Calculated properties

[rev-vdW-DF2] elementary step Ru(C₆H₆)(CHD)* → Ru(C₆H₆)* + CHD* over Ru(0001), chd: 1,3-cyclohexadiene (remark: this method missed its lab check; the path may rise further; only an estimate, as no saddle converged): ETS − EIS, with the adsorbed reactant as initial state = 1.48 eV, transition-state energy referenced to the vapor-phase reactant = -0.28 eV
[HISS] O vacancy in the vicinity of the a-In₃GaZn₂O₈/a-HfO₂ interface, 0.0 Å into the amorphous HfO2 from interface 2, total charge +1, reaction: H in the O vacancy → the vacancy + H on a nearby anion (remark: one path at one site in one model; the products have a lower arrangement; not checked against measurements): Ea,rev = 0.16 eV
[rev-vdW-DF2] adsorbed HBr on bare W(110), molecularly adsorbed at 0.88 per nm² (remark: at best metastable, as a reacted form is lower in r2SCAN+rVV10): shortest bond from adsorbate Br to surface W = 2.76 angstrom
[rev-vdW-DF2//r2SCAN+rVV10] bare β-Ga2O3(010), reaction Ga(OCH3)3* + 3 H* (on O) → Ga vacancy holding 3 H + Ga(OCH3)3(g) at a top Ga atom (originally bonded to 3 O), 1.37 nm² cell (remark: not checked against measurements; the surface is metastable, as it has a lower form): desorption energy of the volatile etch product = 4.29 eV
[r2SCAN+rVV10] RuAl(110) with a terrace Cl coverage of 1.0 nm⁻², etch step *AlCl + *Cl → AlCl2(g) (the Al is an adatom, and takes Cl from the terrace), A = 1.00 nm² per surface cell (remark: not checked against measurements; a higher saddle may lie on the way; r2SCAN+rVV10's magnetism here may be an artefact): activation energy = 0.48 eV, reverse barrier height referenced to the adsorbed products = 0.22 eV
[PBEsol on HSE06 geometries] wurtzite AlN [P63mc], interstitial C, charge +3, spin 1/2, about C3v symmetry, nucleus: Al with 4 N at 1.81 to 1.94 Å and 1 C at 2.24 Å, 2.24 Å from the atom with the most spin, mean of 3 alike (remark: this charge is never the stable one; a lower, rearranged state exists): site spin magnetisation (Voronoi-cell integration) = 0.008 electrons
[r2SCAN+rVV10//rev-vdW-DF2] CH2CH adsorbed on Si-terminated TaSi2(10-12) (remark: the same calculation in rev-vdW-DF2 missed its lab check): energy of formation from CH₄(g) and H₂(g) = 1.60 eV
[r²SCAN] O at the Ir/TiN coincidence phase boundary with (111) planes facing each other and Ti-terminated TiN, one impurity atom per 1.02 nm², near-coincidence match of 16:13 surface cells, in-plane rotation 13.9°, misfit accommodated by straining TiN 0.8% and 0.8% (remark: this method missed its lab check; an idealized interface, with no sites tried inside the TiN; the conductor would break within itself first): Rice-Wang strengthening energy per solute atom (positive = strengthening, negative = embrittling), solute remaining on the Ir surface = -0.54 eV, ΔW_sep (solute on the Ir fracture surface) = -0.08 J/m2
[r2SCAN + SOC + Boltzmann transport with a constant mean free path] β-SrSi2 [I41/amd], r2SCAN structure (remark: the same calculation in r2SCAN missed its lab check; a component's sign depends on the scattering that is assumed): ordinary low-field Hall coefficient RH for B ∥ a at 295 K (negative for electrons) = 1.93 ×10⁻¹⁰ m³/C, low-field ordinary Hall coeff. (295 K, B ∥ c, n-type negative) = -1.16 ×10⁻¹⁰ m³/C, orientationally averaged weak-field ordinary Hall coefficient at 295 K = 0.898 ×10⁻¹⁰ m³/C
[r2SCAN with HSE06 band edges + a polaron self-interaction correction] HfSiO₄ [I4₁/amd, no. 141], zinc dopant on a silicon site, under the most favourable growth conditions for the dopant, Δμ_Zn = -2.18 eV and Δμ_Si = -7.1 eV relative to the elemental phases (remark: not checked against measurements): formation energy at the VBM for charge state -1 = 5.91 eV
[LAK on r2SCAN geometries] In-Ga-Zn oxide (amorphous, 3:2:1 metal atomic ratio), In atom (neighbours O at 2.05, 2.10, 2.11, 2.18 and 2.38 Å; nearest metal In at 3.10 Å; 3.86 Å from the defect) at an O vacancy (charge +1; the missing O was bonded to 2 In and 1 Ga; nearest metals In at 1.8 Å, In at 2.1 Å, Ga at 2.3 Å, In at 3.0 Å and Ga at 3.4 Å) (remark: a learned potential made the glass; it may ionize in a larger cell; this form is never the stable one in HSE06): s-orbital spin population in the atom's PAW sphere = 0.002 electrons, p-electron spin moment of the atom within its PAW sphere = 0.000 electrons, d-orbital spin population in the atom's PAW sphere = 0.000 electrons
[optB88-vdW//rev-vdW-DF2] atomic H adsorbed on Si-terminated CoSi2(111) (remark: the same calculation in rev-vdW-DF2 missed its lab check): formation energy with H₂(g) as the reference state = -0.31 eV
[PBEsol on r2SCAN+rVV10 geometries] a shorted capacitor of tetragonal (P4mm) PbTiO3 (001) between Pt(001) electrodes, 16 cation planes thick, ending in TiO2 below and PbO above, fcc Pt strained to fit the film, abrupt single-domain model, polarized toward the top interface (remark: the same calculation in HSE06 missed its lab check): electron Schottky barrier height with polarization pointing away from the interface = 0.79 eV, electron Schottky barrier height with polarization pointing toward the interface = 0.76 eV, hole barrier height for polarization directed away from the interface = 0.91 eV, hole SBH at the interface on the head side of the polarization vector = 0.95 eV
[DD-r2SCAN] InGaZnO₄ [P2/m, no. 10], complex formed by an aluminum dopant on a zinc site and a missing indium atom, cations ordered, energetically most favourable configuration at each charge (remark: not checked against measurements): (−1/−2) thermodynamic transition level above the valence band edge = 1.94 eV, linear pressure coefficient of ε(-1/-2) − E_VBM = -5 meV/GPa, shift per unit pressure of the (-1/-2) trap depth measured from the conduction band edge, EC − ET = 28 meV/GPa
[HSE06 on r2SCAN+rVV10 geometries] m-phase Hf₀.₅Zr₀.₅O₂ (P21/c) with a germanium content of 3.12% of all cations, no applied stress, one SQS realization with cell contents Zr₁₆Hf₁₅GeO₆₄ (remark: not checked against measurements): highest occupied level relative to that of the polar Pca2_1 phase, aligned at the anions = 0.07 eV, conduction-band offset relative to the polar Pca21 phase (anion-aligned) = -0.27 eV
[r2SCAN+rVV10] amorphous SiO2 with 4.1 OH per nm², band of the C-H stretch of CH bonded to two C (5 modes per cell) at the reacting site after the step O-H* + SiPh(OMe)3 → O-SiPh(OMe)2* + MeOH, 1.5 nm² cell (remark: such values missed their lab check in r2SCAN+rVV10; one small patch, and a learned potential made the glass; the product may have lower forms): harmonic freq. (intensity-weighted avg.) = 3154 1/cm, band position with Morse anharmonic correction = 3028 1/cm, ω_harm (D in place of H) = 2333 1/cm
[CCSD(T)//ωB97X-D3(BJ)] gas-phase dissociative electron attachment e⁻ + SiCl2(NCMe) → SiCl2⁻ + MeCN, NCMe: acetonitrile (remark: not checked against measurements): thermochemical threshold Eth(0 K) = -0.77 eV
[HSE] Cd_W in free-standing monolayer 2H-WSe₂ (remark: such values missed their lab check): (+1/0) thermodynamic transition level above the valence band edge = 0.18 eV, (+1/0) thermodynamic transition level below the conduction band edge = 1.89 eV, (+1/0) transition level referenced to vacuum = -5.29 eV, (0/−1) thermodynamic transition level above the valence band edge = 1.02 eV, (0/−1) thermodynamic transition level below the conduction band edge = 1.06 eV, (0/-1) transition level referenced to vacuum = -4.46 eV
[LDA] bilayer SnSe₂ (antiparallel, AbC AcB stacking), sites labeled bottom to top, uppercase for anions and lowercase for cations (remark: not checked against measurements): perpendicular distance between facing atomic planes of neighbouring layers = 2.707 angstrom, Δφ (electrostatic potential in vacuum, above minus below) = 38.9 mV, interlayer shear frequency ωS in the rigid-layer model = 21.6 1/cm, interlayer breathing mode frequency in the rigid-layer approximation = 31.2 1/cm, difference in mean electrostatic potential at the atomic sites (upper layer minus lower) = 45.7 mV
[ωB97M-V//PBE0-D3(BJ)] gas-phase reaction BCl2(dmae) → BCl2 + dmae, dmae: 2-dimethylaminoethoxo (remark: not checked against measurements): bond dissociation enthalpy, ΔH_298 = 628.4 kJ mol⁻¹, reaction Gibbs free energy at 298 K and 1 bar = 563 kJ mol⁻¹, reaction Gibbs free energy at 500 K and 1 bar = 518 kJ mol⁻¹, reaction Gibbs free energy at 700 K and 1 bar = 474 kJ mol⁻¹
[LDA] Ca/Ge co-substituted wurtzite AlN with cation-site fractions of 8.33% Ca and 8.33% Ge, no applied stress, one SQS realization with cell contents Al₄₀Ca₄Ge₄N₄₈: ε⊥^S (static, E ⊥ c) = 8.75, low-frequency dielectric constant for E ∥ c, clamped cell = 10.35
[GGA-PBEsol] wurtzite AlN with In on 16.7% of the cation sites, with the dopants filling adjacent basal planes in turn, stress-free, Al40In8N48 cell, single domain (remark: not checked against measurements): second-order elastic constant C11 = 333 GPa, second-order elastic constant C12 = 126 GPa, second-order elastic constant C13 = 104 GPa, second-order elastic constant C33 = 344 GPa, second-order elastic constant C44 = 90 GPa
[RPBE//r2SCAN+rVV10] (01-12) GaF₃ at the fivefold site, reaction Ga* + F* + Sn(acac)2(g) → Ga(acac)* + SnF(acac)(g) at a top Ga atom (originally bonded to 5 F), A = 2.01 nm² per surface cell (remark: not checked against measurements): ΔE_uptake of the ligand = -0.74 eV
[LDA on r2SCAN+rVV10 geometries] 180° domain wall on (010) in ferroelectric orthorhombic Pca2_1 ZrO₂ with Al substituted for Zr at the wall, Pbca-like wall, tetragonal mode reversed, polar layers in registry, charge state -1, defect at (0, 0, 0) in the nonpolar parent cell, one defect per 54 Å² of wall, wall motion with O passing through the cation plane (remark: not checked against measurements; uncorrected for its images' field, which can attract the wall): activation energy of the single wall step that crosses the defect, taken in the easier direction = 0.523 eV, domain-wall step barrier through the defect, harder direction = 0.709 eV, Ea for domain-wall motion past the defect (overall, easy direction) = 0.864 eV, overall barrier to wall passage through the defect, higher-barrier direction = 0.869 eV
[r²SCAN] Si dangling bond backed by two C and one N near the nitrided SiO2/4H-SiC(11-20) interface, 0.6 Å into the 4H-SiC from interface 1, total charge 0, reaction: Si• + HF → Si-F + H (remark: one path at one site in one model; not checked against measurements): initial-state energy relative to the isolated neutral dangling bond and gas-phase HF = -0.07 eV, ΔETS vs. DB⁰ + HF(g) = 0.66 eV, ΔE(∞), reactants and products each at infinite separation = -0.74 eV
[transition-state theory on optB88-vdW//r2SCAN+rVV10] amorphous Si3N4 with 4.3 NH2 and 4.3 NH per nm², carrying the product of RuO4 → RuO4* (with new covalent bonds), reaction RuO2(μ-O)2* + H2 → RuHO(OH)(μ-O)2*, in-plane cell area 1.16 nm², pressure of the gas 10 Pa (remark: not checked against measurements; a spin crossing wasn't calculated; its edge-sharing tetrahedra may be unusually reactive; its electronic state is in doubt; one patch of a glass that a learned potential made; the precursor's own reaction is doubtful; the product can fall back, so it assumes a further step that takes 1 s; the slab has a lower form; with estimated vibrations): log10 of net reaction events per site per second at 150 °C, disregarding competing reactions = -10.6, log10 of net reaction events per site per second at 250 °C, disregarding competing reactions = -10.6, log10 of net reaction events per site per second at 350 °C, disregarding competing reactions = -10.7, log10 of net reaction events per site per second at 450 °C, disregarding competing reactions = -10.7
[RPBE + transition-state theory with r2SCAN vibrations] Hf₂Si [I4/mcm, no. 140], Si_Hf–V_Hf defect complex (remark: the same calculation in r2SCAN missed its lab check on diffusion in compounds; a lower path may exist): log10 of the defect diffusivity in the basal plane in cm²/s at 300 °C = -22.8
[B3LYP-D4/C-PCM] second intermediate in the aqueous oxidation of the Ge-Si bond of Ge(SiH3)3-SiH3 (a cluster model of SiGe) by HO2⁻, 3 further explicit waters, etchant at 1 mol/L, multistep oxidation; at this point: with the bond broken and nothing in its place: Ge-Si bond distance (bond to the leaving group) = 4.185 angstrom
[B2GP-PLYP-D3(BJ)//ωB97X-D3(BJ)] gaseous Ga(NH3)⁻, triplet, in loosely held pieces, anion of: amminegallium (remark: the singlet is spin-contaminated, so the true gap is probably about twice this): triplet-to-singlet electronic energy change = 0.15 eV
[r²SCAN] In-Ga-Zn oxide (amorphous, 2:1:1 metal atomic ratio), In atom (with a share of the trapped electrons; neighbours O at 2.15, 2.20, 2.31 and 2.42 Å; nearest metal In at 2.81 Å; 1.83 Å from the defect) at an O vacancy (charge 0; the missing O was bonded to 2 In and 2 Zn; nearest metals In at 1.3 Å, In at 1.8 Å, Zn at 2.3 Å, Zn at 2.7 Å and Ga at 3.5 Å) (remark: a learned potential made the glass; includes a lasting rearrangement of the glass): Δns in the atomic sphere relative to the same atom without the defect = 0.08
[r2SCAN-D4//PBE0-D3(BJ)] the gas-phase reaction SnMe(NMe2)3 → SnHMe(NMe2)2 + MeN=CH2 (remark: not checked against measurements): single-step enthalpy barrier at 298 K = 210.7 kJ mol⁻¹
[ωB97M-V//ωB97X-D3(BJ)] reaction RuH(CO)₂(g) + e⁻ → Ru(CO)₂(g) + H⁻(g) (remark: not checked against measurements): thermochemical threshold Eth(0 K) = 2.05 eV